Computed values

| compound | system | method | remark | energy relative to 0.25 perovskite SrHfO3 + 0.75 perovskite SrSnO3 [meV per formula unit] |
|---|---|---|---|---|
| Sn-doped SrHfO₃ perovskite (6 Sn replacing Hf per 8 f.u.) | one quasi-random cell, stress-free | r2SCAN+rVV10 | not checked against measurements | -25.0 |